DFT results

Interstitial phosphorus (P$_{\mathrm{i}}$) diffusion in Al$_{3}$Ni$_{2}$ (P$\bar{3}$m1) (resting state: P_Al + kicked-out Al) was studied in r²SCAN (remark: not checked against measurements), where its migration barrier for diffusion in three dimensions (without zero-point energy) equals 2.85 eV and its migration barrier for diffusion in three dimensions (with zero-point energy) equals 2.83 eV.
Within r2SCAN+rVV10 on rescaled r2SCAN geometries, He migration by the interstitial mechanism in WN (Pm-3m) (remark: not checked against measurements; a lower path may have been missed) is found to have a migration barrier for diffusion in three dimensions (without zero-point energy) of 5.36 eV and a migration barrier for diffusion in three dimensions (with zero-point energy from r2SCAN) of 5.32 eV.